Computed values

TaNbC2(010) [C2/m], thickness t = 9.5 Å / DFT-PBE / calculated VBM–CBM gap 0.00 eV
BiSbTe3 [C2/m], sheet, 2 layers / DFT (LDA) / ionisation energy 5.09 eV
ZrTi3Si8 [Amm2], neutral silicon vacancy (VSi) (next to 4 Si and 4 Ti), 36-atom supercell / DFT-r2SCAN / average DOS within approximately ±0.4 eV of the Fermi level 0.279 states/eV per atom
ZnCdGeSiO6 [R3] / rSCAN / electron effective mass m* 0.26 m_e